Compound; Symmetry; Case; Functional; Remark; Result
(La, Al) co-substituted perovskite SrTiO3 (1 La on Sr sites and 1 Al on Ti sites per 4 formula units); -; lowest-energy configuration found, (001) film under 0% biaxial strain, space group P1, pseudocubic axes with a ≤ b, single domain, constant strain, 0 K; PBEsol; "the same calculation in r2SCAN+rVV10 missed its lab check; for one orientation of the dopants; the cell is polar, so this may be a frozen ferroelectric's response; r2SCAN+rVV10 missed a lab check of how strain shifts anatase's soft mode; omits the quantum motion that keeps real SrTiO3 non-polar"; "polarisation response to a 1 MV/cm field normal to the film, in the more polarisable sense 5.77 μC/cm²; dielectric energy storage density under 1 MV/cm perpendicular to the film for the softer field sign 2.87 J/cm³"
otherwise H-terminated GaN(0001); -; "reaction SiH4(g) + NH2* → NH(SiH3)* + H2(g) (exchange with a surface group; the two bonds swap partners) at a surface Ga atom, 75% H coverage of the top-layer atoms, H bonded to a neighbouring Ga, lateral cell area 1.05 nm²"; r2SCAN+rVV10; the surface rearranged as it relaxed; "zero-point vibrational contribution to ΔE_ads in the pre-reaction state 0.05 eV; ZPE contribution to the overall reaction energy, with reactants and products both at infinite separation -0.19 eV"
amorphous InGaZnO4 cooled from the melt at 270 K/ps; -; "18 non-hydroxyl O atoms (those within 4 Å of the defect) at an O vacancy holding two H (charge +2; as one H on metal and a hydroxyl; the missing O was bonded to 2 In and 1 Ga; nearest metals Ga at 1.8 Å, In at 2.4 Å, Zn at 2.9 Å, In at 3.0 Å and In at 3.7 Å)"; r²SCAN; "not checked against measurements; a learned potential made the glass; without the cell's charged background, about 0.2 eV higher per unit of positive charge"; mean initial-state chemical shift in O 1s binding energy with respect to the same sites in the defect-free host 0.11 eV
vapor-phase MgBr(NH2) splitting into neutral MgBr and NH2 fragments; -; -; B2GP-PLYP-D3(BJ)//ωB97X-D3(BJ); not checked against measurements; energy required to break the bond at T = 0 K 3.46 eV
amorphous HfO2 with 6.7 OH per nm²; -; reaction HCOOH → O2CH* + H* (by O-H scission), 1.19 nm² cell; optB88-vdW//r2SCAN+rVV10; "not checked against measurements; one patch of a glass that a learned potential made; other bonds change too"; adsorbed-product state energy with respect to the isolated reactants -1.38 eV
4H-SiC; P63mc; interstitial C next to interstitial H, 4H polytype, charge -1, C1 symmetry, local vibrational mode: the 6th highest of 7 found about its light atoms, mostly of atoms other than the defect's H and C, in a phonon gap; r²SCAN; "its lab check passed, but had no case like this; further local modes may be missing"; "harmonic isotope shift ν(¹³C) − ν(¹²C) for substitution of the defect C atom -1.5 1/cm; isotope shift of the harmonic wavenumber (¹³C in place of ¹²C at a nearby C) -6.7 cm-1"
interstitial O in amorphous In-Ga-Zn oxide (In:Ga:Zn = 10:1:1); -; at a site where it rests at charge 0 as a peroxide ion, with O bonded to In at 2.18 Å, In at 2.26 Å, and O bonded to In at 2.16 Å, In at 2.22 Å, Fermi level at the conduction band minimum, against ½O2; HISS; "a learned potential made the glass; not checked against measurements, and a related check on crystals missed; one site in one model"; "ΔEf (charge 0) 0.99 eV; ΔEf (charge -2) -0.75 eV"
trigonal Al3 Ni2; P-3m1; C interstitial, ground-state configuration, C adjacent to 1 Ni and 4 Al, for CH4 reacting to give dissolved C and free H2; r²SCAN; not checked against measurements; "E_sol (no ZPE) 4.25 eV; solution energy E_sol including zero-point energy 3.68 eV"